Simulation summary

PBEsol predicts that monoclinic PbSiGe$_{4}$ (Cc, #9) has an E$_{f}$ of 0.13 eV atom⁻¹.

HSE06 predicts that trigonal TiMnTe$_{4}$ (P$\bar{3}$m1, #164) (at 2 GPa) has a net spin moment of 0.52 μ_B/atom.